Computed values

Formula	Symmetry	Case	Functional	Result
(100)-oriented SrCl4 surface	P-1, No. 2	5.1 Å thick	PBEsol+D3(BJ)	electron affinity 4.9 eV
(100)-oriented Cr4Ru surface	I4/m, No. 87	12.8 Å thick	OFR2	work function 4.3 eV